Ge2TiSiN4O2 (P1) / SevenNet-l3i5 (machine-learned potential) / E_f: -1.13 eV atom⁻¹
FeMn (Pm-3m), (110) face, 5.9 Å thin film / DFT (r2SCAN) / spin polarization ratio near the Fermi energy: -49.89 %
Mg6SiGe2 (Immm), (001) face, 6.7 Å thin film / DFT (PBEsol) / surface energy γ: 0.93 J/m^2
FeNiB2 (P21/m), neutral B vacancy (site 2 of 2), 32-atom cell / DFT (PBE) / N(E) within ~0.4 eV of E_F: 0.503 states/eV per atom / spin polarization ratio near the Fermi energy: -26.71 % / cell spin magnetic moment: 3.867 μ_B / max. atomic spin moment m_s: 1.148 μ_B
Li4Au2GaAs (R3m), neutral gallium vacancy, 32-site supercell / DFT (PBEsol) / N(E) within ~0.4 eV of E_F: 0.225 states/eV per atom
ordered In0.5Ga0.5S, two-dimensional (2D) nanosheet / HSE06@PBE (remark: doubtful) / IP: 6.88 eV
IrNiCuAl3 (P4mm) / SevenNet-0 (machine-learned potential) (remark: doubtful: it relaxed to a cell whose proportions differ from the given one's by over 8%; without LO-TO splitting) / maximum zone-center phonon frequency (no LO-TO splitting): 337 cm-1
Y3In2N5 (R-3m), (11-20) surface, 6.9 Å film / DFT (LDA) / IP: 3.98 eV
Sc2In2AlGa3O12 (R3) / revTPSS (remark: doubtful: it includes the strain energy of another functional's geometry) / E_f: -2.35 eV atom⁻¹
SnGeO4 (P-421m), (100) surface, 9.3 Å film / DFT (PBE) / nearest-neighbor distance averaged over all atoms: 1.918 angstrom / slab thickness between the outermost nuclei: 9.124 angstrom / closest atom–atom distance: 1.833 angstrom
ordered MoS1.25Se0.75 (P3m1), iron dopant on a molybdenum site (site 3 of 4), 25% Fe substitution / rev-vdW-DF2 / lattice constant a: 3.210 angstrom / c lattice constant: 24.75 angstrom / mean dopant-site bond length (CN = 6): 2.337 angstrom / ΔV_atom/V_atom: -2.094 %
ordered In0.5Ga0.5Sb (R3m), lead dopant on a gallium site (site 1 of 2), 12.5% Pb substitution / DFT (PBE) / lattice constant a: 4.587 angstrom / c lattice constant: 44.88 angstrom / mean dopant-site bond length (CN = 4): 2.977 angstrom / ΔV_atom/V_atom: 2.451 %
NaIn2 (P6/mmm) / DFT (PBE) / lattice constant a: 5.181 angstrom / c lattice constant: 3.510 angstrom / theoretical density: 5.141 g/cc / nearest-neighbor distance averaged over all atoms: 3.150 angstrom / closest atom–atom distance: 2.991 angstrom
ordered ZnSe0.25S0.75 (P-43m), gallium dopant on a zinc site, on 1 of 16 sublattice sites / r2SCAN+D3(BJ) / cell spin magnetic moment: 0.926 μ_B / max. atomic spin moment m_s: 0.202 μ_B
rhombohedral perovskite BiAlO3, cadmium dopant on an aluminum site, on 1 of 8 sublattice sites / DFT (PBE) (remark: doubtful: it includes the strain energy of another functional's geometry) / substitutional energy: 7.09 eV
HfTa2C3 (I4/mmm), (001) face, 13.5 Å thin film / r2SCAN+SOC / vacuum work function: 3.60 eV
Al2NP (P3m1) / DFT (PBE) (remark: doubtful) / elastic stiffness constant C44: 52.10 GPa / Poisson's ratio (Hill): 0.280 / empirically estimated Vickers hardness: 8.692 GPa / polycrystalline longitudinal sound velocity: 8.357 km/s / shear sound speed (polycrystalline): 4.623 km/s / Debye temperature derived from elastic moduli: 618.4 K
ordered Mg0.5Cd0.5Te (P3m1), neutral tellurium vacancy (next to 3 Cd and 1 Mg), 36-atom supercell, elemental reference states / DFT (r2SCAN) / energy of formation: 3.04 eV
ScInSi2O7 (C2), neutral In interstitial, 33-atom cell, from the pure elements / DFT (PBEsol) / energy of formation: 4.33 eV
alpha-SnO (P4/nmm), two-dimensional (2D) nanosheet, N = 3 layers / DFT (LDA) / IP: 4.55 eV [experiment: SnO (P4/nmm): ionisation energy 4.65 eV (film, p-type, measured in air, photoelectron spectroscopy in air)]
InGaAl3Sb5 (Cm) / DFT (PBEsol) / hole effective mass (harmonic mean over directions): 0.114 m_e / formation energy referenced to the Imm2 phases of Ga2Al3Sb5 and In2Al3Sb5: 1.516 meV atom⁻¹
GaAsP2 (Cm) / PBE0@PBE / theoretical band gap E_g: 1.14 eV
chalcopyrite MgSnAs2 (I-42d), (110) face, 8.7 Å thin film / PET-OMat-S (machine-learned potential) / surface energy γ: 0.53 J/m^2
theta-Al2O3 / SCAN (remark: doubtful: it includes the strain energy of another functional's geometry) / E_f: -3.39 eV atom⁻¹ [experiment: Al2O3 (phase not stated): formation enthalpy -1676 kJ/mol (298.15 K)]
VMoN2 (P-3m1), (10-10) face, 7.3 Å thin film / DFT (r2SCAN) / N(E) within ~0.2 eV of E_F: 0.636 states/eV per atom
Sr3CrN3 (P63/m) / DFT (LDA) (remark: doubtful: it includes the strain energy of another functional's geometry) / E_f: -1.10 eV atom⁻¹
LiF (I4/mmm), neutral fluorine vacancy, (001)-oriented, in-plane biaxial strain of +0.5%, supercell size 32 atoms / DFT (LDA) / cell spin magnetic moment: 1 μ_B / max. atomic spin moment m_s: 0.015 μ_B
InAlPSb (R3m), (11-20) face, 6.3 Å thin film / DFT (PBEsol) (remark: doubtful: the gap is so narrow that the bands may be crossed or inverted) / theoretical band gap E_g: 0.11 eV
SnSi2Ge3 (Pmn21), (100) face, hydrogen-terminated film, 8.2 Å thick / SevenNet-l3i5 (machine-learned potential) / surface formation energy with respect to the bulk and H2 molecules: 0.413 J/m^2
BaSrHfTiO6 (Pmmm) / SevenNet-0 (machine-learned potential) / mean atomic volume: 13.6 A^3/atom
ordered Zn0.75Cd0.25O (P-43m) / DFT (PBE) / CBM effective mass: 0.07 m_e
NbMoTi2Si4 (Pmm2), Mn substituting for Ti (next to 4 Mo and 6 Si), 1 in 8 / DFT (PBEsol) / lattice constant a: 3.210 angstrom / lattice parameter b: 7.789 angstrom / c lattice constant: 4.651 angstrom / mean dopant-site bond length (CN = 10): 2.614 angstrom / ΔV_atom/V_atom: -0.655 %